r2SCAN gives Gd at the Y position in YCu2Zn3 (space group P6/mmm) (site fraction 1/6) an energy of substitution of 0.2 eV.